LDA gives Al3P2As (P3m1) a formation energy of -0.55 eV per atom.

RPBE predicts that germanium nitride (Ge3N4) (I-43d) (remark: doubtful: it includes the strain energy of another functional's geometry) has a formation energy of 0.21 eV per atom. Experiment gives Ge3N4 (phase not stated) a formation enthalpy of -61.9 kJ/mol (298 K).

PBEsol predicts that Cd2SSe (Cm) (remark: doubtful: it includes the strain energy of another functional's geometry) has a formation energy of -0.58 eV per atom.

MACE-MPA-0 (machine-learned potential) predicts that InGa5P5Sb (P3m1) has a formation energy of -0.30 eV per atom.

PBE gives stishovite (silica) (P42/mnm) a formation energy of -2.53 eV per atom. Measurements on it find a formation enthalpy of -874.4 kJ/mol (stishovite, 298 K).

PET-OMat-S (machine-learned potential) predicts that Ag2CuSn (Pmm2) has a formation energy of 0.04 eV per atom.

r²SCAN gives WMoGeSi3 (Cm) a formation energy of -0.27 eV per atom.

SevenNet-l3i5+D3(BJ) (machine-learned potential) predicts that B2NP (P-6m2) (remark: doubtful: it relaxed to a cell whose proportions differ from the given one's by over 8%) has a formation energy of 0.15 eV per atom.

PBE gives Pr5Co3Al2 (I213) a formation energy of -0.20 eV per atom.

revPBE predicts that LiNbNCl (P-6m2) (remark: doubtful: it includes the strain energy of another functional's geometry) has a formation energy of -0.61 eV per atom.

PBE+D3(BJ) predicts that Sr2ZnBi2 (Ibam) has a formation energy of -0.69 eV per atom.

vdW-DF-C09 gives cubic lead titanate (Pm-3m) a formation energy of -2.60 eV per atom. As measured, PbTiO3 (P4mm) has a formation enthalpy of -1195 kJ/mol (298 K).